* NbLiRbF6 (space group P-31c): r²SCAN Nb magnetic moment 0.49 μB
* Y2NpPuO8 (space group Pmmm): r²SCAN Nv at room temperature 5.6e+19 per cm³, ΔE to next VB (same spin) 0.18 eV, energy offset to the valence-band maximum of the other spin channel 0.98 eV